{"formula": "BiIn₂P", "sg": "P4̄m2, No. 115", "xc": "RPA@r2SCAN", "alloy formation enthalpy from the F4̄3m parent compounds InP and InBi [meV per atom]": 85.31}
{"formula": "Bi₇In₈P", "sg": "F4̄3m, No. 216", "xc": "PBEsol", "alloy formation enthalpy from the F4̄3m parent compounds InP and InBi [meV per atom]": 32.32, "Voigt-Reuss-Hill Poisson ratio ν_VRH": 0.356, "longitudinal wave speed cL in a polycrystal [km/s]": 2.787, "polycrystalline transverse sound velocity [km/s]": 1.319, "θD from the mean sound velocity [K]": 133.6}